Computed values

| compound | symmetry | case | functional | remark | result |
|---|---|---|---|---|---|
| MgIrGe | P4/nmm | - | HSE03 | - | computed Eg 0.00 eV |
| In2Ga3AsSb4 | Imm2 | - | vdW-DF3-opt1 | doubtful: it includes the strain energy of another functional's geometry | enthalpy of formation -0.12 eV per atom |
| orthorhombic In2W3O12(100) surface | - | 13.5 Å thin film | hybrid DFT (HSE06) | - | ionisation energy 9.30 eV |
| BaPdN | P42/mmc | neutral H interstitial, 24-atom cell, from the pure elements | PET-OMAD-S (machine-learned potential) | - | ΔEf 0.07 eV |